Computed values

Compound, Space group, Theory, Result, experiment
β-SnSe, Cmcm, vdW-DF-cx, theoretical minimum vertical gap between the valence and conduction bands 0.22 eV, SnSe (Pnma): smallest direct gap 1.3 eV (bulk)
LiLaSnSe4, Ama2, HSE06, theoretical band gap 2.51 eV, -